Computed values

Ru(EtCp)2 adsorbed on bare Ir(111), coverage 0.98 per nm², intact | rev-vdW-DF2 (remark: partly dissociated, with a bond stretched by over 18%; at best metastable, as a reacted form is lower in r2SCAN+rVV10) | shortest bond from adsorbate C to surface Ir: 2.09 Å
CH3CCH* on Al/Ir-terminated IrAl(110) | rev-vdW-DF2 | shortest bond from adsorbate C to surface Ir: 2.11 Å | shortest bond from adsorbate C to surface Al: 2.26 Å | C-H bond length within the adsorbate: 1.10 Å | longest C-C bond length within the adsorbate: 1.51 Å